Simulation summary

[DFT-HSE06] wurtzite GaN (P6₃mc, hexagonal), As_N-Fᵢ associate, charge 0, spin 1/2, about Cs symmetry, nucleus: Ga with 4 N at 1.97 to 2.01 Å and 1 F at 2.04 Å, 3.79 Å from the atom with the most spin, mean of 2 alike (remark: this charge is never the stable one; the isotropic part lacks core polarization): ⁶⁹Ga principal hyperfine coupling constant (smallest in magnitude) = -12.1 MHz, intermediate-magnitude principal value of the ⁶⁹Ga hyperfine tensor = -13.5 MHz, largest-magnitude principal value of the ⁶⁹Ga hyperfine tensor = -13.6 MHz
[DFT-HSE06] β-Ga₂O₃, Fe_Ga center, charge -1, spin 2, on the Ga site with 6 O at a mean 2.00 Å, about Cs symmetry, nucleus: Ga with 6 O at 1.95 to 2.10 Å, 3.11 Å from the atom with the most spin, mean of 2 alike (remark: the isotropic part lacks core polarization): ⁶⁹Ga principal hyperfine coupling constant (smallest in magnitude) = 2.17 MHz, intermediate-magnitude principal value of the ⁶⁹Ga hyperfine tensor = 2.31 MHz, largest-magnitude principal value of the ⁶⁹Ga hyperfine tensor = 4.03 MHz